DFT results

PBEsol predicts that NaBaZrNbO6 (space group F-43m) has a density of 5.414 g/cm^3, an average nearest-neighbour interatomic distance of 2.175 Å, an a of 8.145 Å and a ⟨d⟩ from the Zr site to its 6 NNs of 2.087 Å. r2SCAN gives Zn6LaSc (space group No. 123) a density of 6.656 g/cm^3, an average nearest-neighbour interatomic distance of 2.808 Å, an a of 4.651 Å, a cell parameter along the c axis of 6.645 Å and an avg. 1NN shell distance (Zn site) of 3.030 Å. r2SCAN predicts that Zr2PdNiSi4 (space group No. 6) has a density of 6.057 g/cm^3, an average nearest-neighbour interatomic distance of 2.499 Å, an a of 6.050 Å, a cell parameter along the b axis of 3.002 Å, a cell parameter along the c axis of 6.942 Å and a cell angle beta (conventional cell) of 90.06 degrees. PBEsol predicts that SrPdFeSb2 (space group No. 22) has a density of 7.281 g/cm^3, an average nearest-neighbour interatomic distance of 2.775 Å, an a of 6.332 Å, a cell parameter along the b axis of 6.335 Å, a cell parameter along the c axis of 11.22 Å and a ⟨d⟩ from the Sb site to its 4 NNs of 2.594 Å. Experiment gives PdCu (Pm-3m) a = 2.99 Å (CsCl type). PBEsol gives B2 PdCu (space group Pm-3m) a density of 10.85 g/cm^3, an average nearest-neighbour interatomic distance of 2.566 Å, an a of 2.963 Å and a ⟨d⟩ from the Pd site to its 12 NNs of 2.698 Å. As measured, CoTiO3 (R-3) has a density of 4.986 g/cm³ (ilmenite type, 298 K, X-ray diffraction) and a = 5.066, c = 13.918 Å (ilmenite type, 298 K, X-ray diffraction). PBEsol gives cobalt(II) titanate (space group No. 148) (remark: not the ground state) a density of 5.179 g/cm^3, an average nearest-neighbour interatomic distance of 1.906 Å, an a of 5.018 Å, a cell parameter along the c axis of 13.66 Å and a ⟨d⟩ from the Co site to its 4 NNs of 2.028 Å. r2SCAN predicts that Na2SnCl4I2 (space group No. 139) has a density of 3.317 g/cm^3, an average nearest-neighbour interatomic distance of 2.761 Å, an a of 6.965 Å, a cell parameter along the c axis of 11.56 Å and a ⟨d⟩ from the Na site to its 12 NNs of 3.693 Å. HSE06 gives BeZn6Se7 (space group No. 160) a density of 5.077 g/cm^3, an average nearest-neighbour interatomic distance of 2.413 Å, an a of 3.977 Å, a cell parameter along the c axis of 68.35 Å and a ⟨d⟩ from the Be site to its 4 NNs of 2.343 Å. As measured, WGe2 (MoSi2 type, I4/mmm) has a density of 12.1 g/cm³ (X-ray density, Ge-rich limit of homogeneity range, X-ray powder diffraction). r2SCAN predicts that tungsten digermanide (space group No. 180) has a density of 12.08 g/cm^3, an average nearest-neighbour interatomic distance of 2.648 Å, an a of 4.813 Å, a cell parameter along the c axis of 6.768 Å and a ⟨d⟩ from the W site to its 10 NNs of 2.727 Å. PBEsol predicts that BeHg2SSe2 (space group No. 44) has a density of 7.146 g/cm^3, an average nearest-neighbour interatomic distance of 2.414 Å, an a of 3.913 Å, a cell parameter along the b axis of 3.981 Å, a cell parameter along the c axis of 17.90 Å and a ⟨d⟩ from the Hg site to its 4 NNs of 2.608 Å. r2SCAN predicts that Ti2ZnN (space group No. 63) has a density of 5.754 g/cm^3, an average nearest-neighbour interatomic distance of 2.169 Å, an a of 2.998 Å, a cell parameter along the b axis of 16.25 Å, a cell parameter along the c axis of 4.149 Å and an avg. 1NN shell distance (Ti site) of 2.179 Å. PBEsol predicts that Ta3Mn8Hg (space group No. 156) has a density of 12.87 g/cm^3, an average nearest-neighbour interatomic distance of 2.464 Å, an a of 4.739 Å, a cell parameter along the c axis of 7.845 Å and a ⟨d⟩ from the Hg site to its 16 NNs of 2.823 Å. Experiment gives HgTe (F-43m) a density of 8.1 g/cm³ and a = 6.461 Å (zinc-blende). r2SCAN gives zinc blende mercuric telluride a density of 7.654 g/cm^3, an average nearest-neighbour interatomic distance of 2.849 Å, an a of 6.579 Å and a d_min(Hg–any atom) of 2.849 Å. In the lab, CuAsSe (Pbcn) shows a density of 5.5 g/cm³ (single crystal, measured density). r2SCAN predicts that CuAsSe (space group P21/m) has a density of 6.665 g/cm^3, an average nearest-neighbour interatomic distance of 2.438 Å, an a of 3.668 Å, a cell parameter along the b axis of 3.601 Å, a cell parameter along the c axis of 8.211 Å and a cell angle beta (conventional cell) of 92.54 degrees. r2SCAN predicts that Sc2Au (space group No. 139) has a density of 7.326 g/cm^3, an average nearest-neighbour interatomic distance of 2.918 Å, an a of 3.325 Å, a cell parameter along the c axis of 11.77 Å and a ⟨d⟩ from the Au site to its 12 NNs of 3.054 Å. r2SCAN gives Ti3B2O (space group Immm) a density of 4.665 g/cm^3 and an average nearest-neighbour interatomic distance of 2.196 Å. r²SCAN+D3(BJ) predicts that La2OS2 (space group No. 129) has a density of 4.963 g/cm^3, an average nearest-neighbour interatomic distance of 2.580 Å, an a of 4.092 Å, a cell parameter along the c axis of 14.30 Å and an avg. 1NN shell distance (La site) of 2.652 Å. r2SCAN predicts that TiGa7 (space group No. 225) (biaxial ε∥ = -0.5%, (001) plane) has a density of 6.745 g/cm^3, an average nearest-neighbour interatomic distance of 2.847 Å, a minimum distance from Ga to its nearest neighbors of 2.847 Å, a longest Ga bond length in the first coordination shell of 2.862 Å and an out-of-plane strain normal to (001) of 0.556 %. PBEsol gives MgNbFeAl (space group No. 216) a density of 5.819 g/cm^3, an average nearest-neighbour interatomic distance of 2.647 Å, an a of 6.112 Å and a ⟨d⟩ from the Fe site to its 8 NNs of 2.647 Å. r2SCAN predicts that InCu2SnBi (space group No. 12) has a density of 8.640 g/cm^3, an average nearest-neighbour interatomic distance of 2.662 Å, an a of 13.59 Å, a cell parameter along the b axis of 4.301 Å, a cell parameter along the c axis of 9.686 Å and a cell angle beta (conventional cell) of 129.3 degrees. r2SCAN predicts that Li3LaAg4 (space group No. 166) has a density of 6.275 g/cm^3, an average nearest-neighbour interatomic distance of 2.715 Å, an a of 4.540 Å, a cell parameter along the c axis of 26.30 Å and a ⟨d⟩ from the Li site to its 8 NNs of 2.778 Å. r2SCAN gives ZnSnBi2 (space group No. 59) a density of 9.090 g/cm^3, an average nearest-neighbour interatomic distance of 3.002 Å, an a of 3.413 Å, a cell parameter along the b axis of 6.084 Å, a cell parameter along the c axis of 10.59 Å and a ⟨d⟩ from the Zn site to its 8 NNs of 3.106 Å. PBEsol predicts that Fe6MnGe (space group No. 123) has a density of 8.655 g/cm^3, an average nearest-neighbour interatomic distance of 2.421 Å, an a of 3.948 Å, a cell parameter along the c axis of 5.696 Å and a ⟨d⟩ from the Mn site to its 8 NNs of 2.408 Å. r2SCAN gives LaYZn2Ga2 (space group No. 164) a density of 6.366 g/cm^3, an average nearest-neighbour interatomic distance of 2.756 Å, an a of 4.412 Å, a cell parameter along the c axis of 7.705 Å and a ⟨d⟩ from the La site to its 14 NNs of 3.400 Å.